We ran r2SCAN+SOC on C2H9N5O7 (P-1) and found that its valence-band spin-splitting energy is 0.00 meV, its linear-in-k valence-band spin-splitting parameter is 0.00 eV Å, its CB spin splitting is 0.00 meV and its coefficient α of the linear-in-k spin splitting in the conduction band is 0.00 eV Å.
When Rb2GeCl2F4 (C2/m) is calculated with r2SCAN+SOC, the valence-band spin-splitting energy is 0.00 meV, the linear-in-k valence-band spin-splitting parameter is 0.00 eV Å, the CB spin splitting is 0.00 meV and the coefficient α of the linear-in-k spin splitting in the conduction band is 0.00 eV Å.